DFT results

| compound | symmetry | system | theory | remark | oxygen-17 hyperfine interaction tensor eigenvalue closest to zero [MHz] | ¹⁷O principal hyperfine coupling constant (middle by magnitude) [MHz] | ¹⁷O principal hyperfine coupling constant (largest in magnitude) [MHz] | core-polarization contribution to the ¹⁷O isotropic hyperfine coupling constant [MHz] |
|---|---|---|---|---|---|---|---|---|
| monoclinic HfO2 | P2_1/c | In_Hf-In_Hf complex, charge -1, spin 1/2, about C1 symmetry, nucleus: O with 3 Hf at 2.04 to 2.15 Å, 2.74 Å from the atom with the most spin | hybrid DFT (HSE06) | this charge is never the stable one | -0.74 | -1.11 | -27.5 | 7.39 |
| alpha-Al2O3 | R-3c | Ga_Al-La_Al complex, charge -1, spin 1/2, about C1 symmetry, nucleus: O with 3 Al at 1.79 to 1.91 Å and 1 Ga at 2.00 Å, 2.0 Å from the atom with the most spin | hybrid DFT (HSE06) | this charge is never the stable one | -124 | -124 | -169 | 10.1 |
| HfZrO4 | Pc | Al_Zr-H_i complex, polar orthorhombic phase, Hf and Zr in alternate (001) planes, charge +1, spin 1/2, about C1 symmetry, nucleus: O with 1 Al at 1.97 Å, 2 Hf at 2.16 to 2.27 Å and 1 Zr at 2.39 Å, 2.53 Å from the atom with the most spin | hybrid DFT (HSE06) | a lower, rearranged state exists | -0.12 | -0.16 | -11.3 | 2.85 |
| monoclinic ZrO2 | - | Cl_O-N_O complex, charge -1, spin 1/2, on the O site with 4 Zr at a mean 2.21 Å and the O site with 3 Zr at a mean 2.09 Å, about C1 symmetry, nucleus: O with 4 Zr at 2.15 to 2.28 Å, 3.75 Å from the atom with the most spin | hybrid DFT (HSE06) | - | 1.65 | 1.81 | -5.49 | 1.53 |
| beta-Ga2O3 | C2/m | N on O's site next to Zn on Ga's site, charge +2, spin 1, on the Ga site with 4 O at a mean 1.84 Å and the O site with 3 Ga at a mean 1.91 Å, about C1 symmetry, nucleus: O with 3 Ga at 1.85 to 1.94 Å, 2.68 Å from the atom with the most spin | hybrid DFT (HSE06) | the ground state is unsure | -1.54 | -1.68 | -9.33 | 1.96 |
| InGaZnO4 | P2/m | W_Ga defect, Ga and Zn ordered in rows, charge +1, spin 1, about Cs symmetry, nucleus: O with 1 Ga at 1.92 Å, 1 W at 1.93 Å and 1 Zn at 2.04 Å, 1.93 Å from the atom with the most spin, mean of 2 alike | hybrid DFT (HSE06) | - | 3.81 | 4.70 | -12.9 | 3.08 |
| rutile (TiO2) | - | Al_Ti-H_i complex, charge -1, spin 1/2, about C1 symmetry, nucleus: O with 3 Ti at 1.87 to 2.03 Å, 2.03 Å from the atom with the most spin, the lower in isotropic coupling's size of 2 such | hybrid DFT (HSE06) | - | 0.40 | 7.65 | 9.25 | -1.05 |
| rutile GeO2 | - | Si_Ge-Vac_Ge complex, charge -3, spin 1/2, about C1 symmetry, nucleus: O with 1 Si at 1.80 Å and 1 Ge at 1.93 Å, with the most spin | hybrid DFT (HSE06) | - | 69.9 | 73.7 | -319 | 110 |
| hafnon (HfSiO4) | - | Co_Hf defect, charge -2, spin 3/2, about Cs symmetry, nucleus: O with 1 Si at 1.60 Å and 1 Hf at 2.03 Å, 2.33 Å from the atom with the most spin, mean of 2 alike | hybrid DFT (HSE06) | - | -3.91 | -4.20 | -9.57 | 0.91 |
| cubic Y2O3 | - | Ca_Y-Si_Y complex, charge -1, spin 1/2, on the Y site with 6 O at a mean 2.28 Å and the Y site with 6 O at a mean 2.28 Å, about C1 symmetry, nucleus: O with 4 Y at 2.22 to 2.37 Å, 2.37 Å from the atom with the most spin | hybrid DFT (HSE06) | this charge is never the stable one | -13.8 | -14.2 | -23.2 | 1.93 |
| quartz (SiO2) | P3_221 | Te_O defect, charge +1, spin 1/2, about C1 symmetry, nucleus: O with 2 Si at 1.62 to 1.63 Å, 3.13 Å from the atom with the most spin | hybrid DFT (HSE06) | - | -2.02 | -2.05 | -10.9 | 2.20 |